DFT results

DFT-r2SCAN gives K2 Pt3 Se4 in Fmmm a net moment of 0.00 μB/atom.